{"formula": "amorphous SiO2 between W(110) electrodes with 1.8 more O per nm²", "case": "O atom (bonded to 2 Si at 1.62 to 1.65 Å with an angle of 141°; 1.9 Å from the defect's centre; 3.3 Å into the amorphous SiO2 from the electrode's outer plane) at an O vacancy (1.7 Å into the amorphous SiO2 from the electrode's outer plane) in a stack", "xc": "LAK ΔSCF on r²SCAN geometries", "remark": "atoms' shifts narrowly missed their lab check; one small model of the interface; the stack has a lower, rebuilt form; the oxide's binding energies are probably too high", "O 1s CEBE (zero at EF, scale calibrated to one measured line) [eV]": 531.99}
{"formula": "CH3C/η2-CuAl(001) (Al/Cu-terminated, b < c < a setting)", "case": "1.23 nm² of surface per periodic cell", "xc": "rev-vdW-DF2", "remark": "the surface itself rearranges", "work function at a coverage of 4.9 per nm² [eV]": 4.02, "mean net charge per adsorbate from Bader analysis, coverage 4.9 per nm² [e]": -1.65, "work function at a coverage of 5.7 per nm² [eV]": 3.98, "mean net charge per adsorbate from Bader analysis, coverage 5.7 per nm² [e]": -1.62, "work function at a coverage of 8.1 per nm² [eV]": 4.02, "mean net charge per adsorbate from Bader analysis, coverage 8.1 per nm² [e]": -1.62}